First-principles data

Q: What does r²SCAN give for Ag2 Cs1 S2 Se2 V1 (P2, #3)?
A: The ρ_calc is 4.05 g/cm^3, the energy above the convex hull of competing phases is 11 meV/atom and the atomisation energy per atom is 3.54 eV/atom.

Task: estimate the r²SCAN result for the Hf-Cu-Au compound Hf5CuAu3 (I4mm, #107).
Answer: ρ_calc 14.90 g/cm^3, energy above the convex hull of competing phases 73 meV/atom, atomisation energy per atom 5.49 eV/atom and density of states at the Fermi level 0.54 per eV per atom

Task: estimate the r2SCAN+rVV10 result for Rb2 Se2 Si1 Te2 Zn1 (P-42_1m, #113).
Answer: ρ_calc 4.65 g/cm^3 and atomisation energy per atom 3.20 eV/atom

Task: estimate the r²SCAN result for antiperovskite Ca3SnO.
Answer: ρ_calc 3.79 g/cm^3 and atomisation energy per atom 4.28 eV/atom

Task: estimate the GGA-PBEsol result for Ba7 K1 Nb4 O24 Sc4 (P-43m, #215).
Answer: ρ_calc 5.87 g/cm^3, energy above the convex hull of competing phases 16 meV/atom and density of states at the Fermi level 0.36 per eV per atom

Q: What does r²SCAN give for the strontium aluminum fluoride Sr3Al2F12 (Ia-3d, #230)?
A: The ρ_calc is 3.67 g/cm^3, the energy above the convex hull of competing phases is 74 meV/atom and the atomisation energy per atom is 5.37 eV/atom.

Task: estimate the r2SCAN+U result for the lead vanadium oxide PbV2O7 (P-31c, #163).
Answer: ρ_calc 3.96 g/cm^3 and energy above the convex hull of competing phases 32 meV/atom

In the lab, CdP2 (α, Pna21) shows a density of 4.18 g/cm³ (single crystal, X-ray).
Q: What does r2SCAN+rVV10 give for CdP2 (P41212)?
A: The ρ_calc is 4.18 g/cm^3, the energy above the convex hull of competing phases is -30 meV/atom and the atomisation energy per atom is 2.98 eV/atom.

Q: What does r2SCAN+rVV10 give for HgSbAs (R3m)?
A: The ρ_calc is 7.66 g/cm^3, the energy above the convex hull of competing phases is 75 meV/atom, the atomisation energy per atom is 2.13 eV/atom and the density of states at the Fermi level is 0.18 per eV per atom.

Q: What does r²SCAN give for the strontium magnesium germanide SrMg4Ge3 (P4/mmm, #123)?
A: The ρ_calc is 3.70 g/cm^3, the energy above the convex hull of competing phases is 0 meV/atom, the atomisation energy per atom is 3.00 eV/atom and the density of states at the Fermi level is 0.10 per eV per atom.

Q: What does r2SCAN+D4 give for ordered Hf1.5Ti0.5Te (P4mm, #99)?
A: The ρ_calc is 9.65 g/cm^3 and the density of states at the Fermi level is 0.536 per eV per atom.

Q: What does r2SCAN+rVV10 give for the Cs-Co-In-Sn compound CsCo3InSn4 (P6/mmm, #191)?
A: The ρ_calc is 6.48 g/cm^3, the energy above the convex hull of competing phases is 108 meV/atom, the atomisation energy per atom is 3.65 eV/atom and the density of states at the Fermi level is 0.57 per eV per atom.